1. atomic Si on the Pt(111) surface, 2.1 Si atoms/nm², most stable site: rev-vdW-DF2 vibrational frequency of Si in the fixed host (lowest of three modes) 217 cm⁻¹, vibrational frequency of Si in the fixed host (middle of three modes) 220 cm⁻¹, vibrational frequency of Si in the fixed host (highest of three modes) 350 cm⁻¹